| Formula | Space group | Case | Functional | Remark | Result | experiment |
|---|---|---|---|---|---|---|
| BaSnS2 | P2_1/c | - | LDA | - | mean electron mass 0.35 electron masses | - |
| ZrTi3Ge4Si4 | C2 | -0.5% uniaxial strain along [001] | PET-MAD-S 1.6 (machine-learned potential) | - | energy relative to the unstrained cell 0.331 meV/atom; uniaxial stress, positive in tension -1.338 GPa | - |
| cubic perovskite CaTiO3 | - | at 2.5 GPa | PBE | - | calculated smallest direct gap 2.333 eV | CaTiO3 (orthorhombic perovskite, Pnma) at ambient pressure: smallest direct gap = 3.5 eV (Gamma-Gamma, approximate) |
| WPtPd | Imm2 | -1.2% biaxial strain in the (001) plane | EAM (force field) | - | volume 15.9 Å³ per atom | - |
| orthorhombic NiSi | Pnma | -2% uniaxial strain along [001] | PBE | - | longest distance from Ni to its first shell of neighbours 2.677 Å; mean transverse strain 0.610 % | - |
| BaPbTi2O6 | Pmm2 | on the lattice of BaPbZr2O6 | PBEsol | doubtful | mean electron mass 0.89 electron masses | - |
| InGaAl2N4 | P-42m | - | HSE06@PBE | - | calculated band gap 3.10 eV | - |
| ZnB4Sn | Pmmm | at 8 GPa | rev-vdW-DF2 | - | volume 10.4 Å³ per atom | - |
| As2O3 | - | atomically thin sheet | PBEsol | - | calculated smallest direct gap 4.193 eV | - |
| Al3P2As | Imm2 | - | PBEsol | - | longitudinal speed of sound in a polycrystal 7.026 km/s; transverse speed of sound in a polycrystal 3.922 km/s; elastic Debye temperature 469.3 K | - |
| ordered GaP0.625As0.375 | Pm | +1% biaxial strain in the (100) plane | revPBE | - | volume 23.0 Å³ per atom | - |
| Nb3Mo2CN4 | Amm2 | - | PBE | - | longest distance from Mo to its first shell of neighbours 2.212 Å | - |